clean MgO(100), surface Mg atom (bonded to 5 O, and to F of the adsorbate; 2.2 Å below the adsorbate-free surface's top heavy atom) beside reacted F2 (split into 2 × F (on Mg)), areal coverage of 0.71 per square nanometer
functional: PBEsol ΔSCF on r2SCAN+rVV10 geometries
remark: its lab check passed, but had no case like this; other products may be lower
Mg 2p3/2 chemical shift referenced to the substrate's own Mg 2p3/2 line: 0.13 eV